First-principles data

ZrSnGeSiO8 (#2) by DFT-PBEsol -> atomic volume 10 Å^3/atom